First-principles data

ordered Ba0.5Sr0.5BiO3 (P21, #4) by r²SCAN+SOC (remark: The undoped crystal's own electrons and holes change the coefficient by 10 μV/K or more up to 10¹⁸ per cm³ at 600 K and up to 10¹⁹ at 900 K, and the second set's often at heavier doping and lower temperature too. Those values, of which some even have their sign reversed, hang on the gap, and on giving electrons and holes the same relaxation time. r2SCAN usually makes a gap too narrow. HSE06 gives these bands a gap of 1.01 eV) → intrinsic carrier concentration at 300 K 3.7e+14 cm⁻³
Pb3Li8 (R-3m, #166) by HSE06+SOC → undoped Seebeck coefficient at 300 K in the density-of-states scattering model -1 uV/K, undoped Seebeck coefficient at 600 K in the density-of-states scattering model -2 uV/K
NiMoP8 (P-31c, #163), electrons in the conduction band by r²SCAN+SOC (remark: The undoped crystal's own electrons and holes change the coefficient by 10 μV/K or more up to 10²⁰ per cm³ at 300 K, up to 10²¹ at 600 K and up to 10²¹ at 900 K, and the second set's often at heavier doping and lower temperature too. Those values, of which some even have their sign reversed, hang on the overlap, and on giving electrons and holes the same relaxation time. r2SCAN can close a real gap) → maximum PF/τ at 300 K 6.7 ×10¹⁰ W/(m K² s), maximum PF/τ at 600 K 11 ×10¹⁰ W/(m K² s), maximum PF/τ at 900 K 7.2 ×10¹⁰ W/(m K² s)
TaNiP2 (Pnma), electrons by r²SCAN+SOC (remark: The undoped crystal's own electrons and holes change the coefficient by 10 μV/K or more up to 10²¹ per cm³ at 300 K, up to 10²¹ at 600 K and up to 10²¹ at 900 K, and the second set's often at heavier doping and lower temperature too. Those values, of which some even have their sign reversed, hang on the overlap, and on giving electrons and holes the same relaxation time. r2SCAN can close a real gap) → S (900 K, doping 1e+18 cm⁻³) 5 uV/K, S (900 K, doping 1e+19 cm⁻³) 5 uV/K
ZrSi/Ga2AsSb(110) metal-semiconductor junction by r²SCAN with HSE06 band edges (remark: this method failed a lab check: a barrier's change between two contacts on one III–V crystal; this method failed a lab check: a barrier's change between two nitrides or other such compounds on Si or Ge) → Schottky barrier Φn 0.06 eV, Schottky barrier Φp 0.36 eV
Ga3Fe13 (Amm2, #38), neutral Vac_Ga, site 2b at 0.5 0 0.53, Ga-rich by r²SCAN (remark: ends as Fe on Ga's site beside a vacancy of Fe) → E_f 1.46 eV
ZnCu2PtTi (P21/m, #11) by r²SCAN → Vzz at the Pt nucleus -6.17 ×10²¹ V/m², EFG asymmetry (Pt) 0.20
Ba3InHf2O9 (P-3m1) by r²SCAN → quadratic spin-wave dispersion coefficient 821 meV Å², exchange stiffness constant Aex 1.5 pJ/m
Fe2MgB4 (Immm, #71) by r²SCAN+SOC → Fe orbital magnetic moment (spin quantization axis along b) 0.047 μ_B, orbital magnetic moment of iron with spins along the a axis 0.037 μ_B
ZnAu2F12 (C2/c) by r²SCAN → Vzz at the Au nucleus -2.90 ×10²¹ V/m², EFG asymmetry (Au) 0.31
IrCoZr2 (Amm2, #38) by r²SCAN+SOC → Co orbital magnetic moment (spin quantization axis along b) 0.066 μ_B, Ir orbital magnetic moment (spin quantization axis along b) 0.008 μ_B
HgLi2K3F8 (P-3m1, #164) by HSE06 → largest unsigned sphere-projected magnetic moment among mercury sites 0.30 μ_B, largest unsigned sphere-projected magnetic moment among fluorine sites 0.10 μ_B